[GGA-PBEsol] Mn5Co (P-62m, No. 189), (10-10) facet, film 7.4 angstroms in thickness (remark: doubtful): WF = 3.89 eV